First-principles data

[Cd(C2H4NO2)(H2O)4]+ in aqueous media, octahedral, singlet, ligand bound by 1 amine N and 1 carboxyl O; ligand, in any protonation state: glycinate / ωB97M-V/SMD//B3LYP-D4 with no outer waters / Cd–O(carboxyl) Wiberg bond index 0.12 / Cd–N(amino) WBI 0.18 / min. Cd–O(aqua) Wiberg bond order (WBO) 0.09 / highest WBI among the Cd–H2O bonds 0.10